Calculated properties

Crystal  Space group  Method  Formation enthalpy [eV per atom]
intermetallic Pt8Ag  I4/mmm, no. 139  r2SCAN+D3(BJ)-ATM+SOC  0.02
BaB2PbO6  R-3, no. 148  MACE-MPA-0 (machine-learned potential)  -2.30
intermetallic Y2RhAgAl4  Amm2, no. 38  PET-OMAD-S (machine-learned potential)  -0.63
Pb2Sn3S2Se3  Imm2, no. 44  PET-OMat-S (machine-learned potential)  -0.48
intermetallic WMoIrAl  Pmmm, no. 47  r2SCAN+SOC  -0.29
yttrium scandium gallium nitride YSc2GaN  P4/mmm, no. 123  SevenNet-l3i5 (machine-learned potential)  -1.12
vanadium zinc aluminum nitride V4ZnAlN2  P-6m2, no. 187  r2SCAN+D3(BJ)-ATM+SOC  -0.83
vanadium palladium nitride V2PdN  R-3m, no. 166  PET-OMat-S (machine-learned potential)  -0.75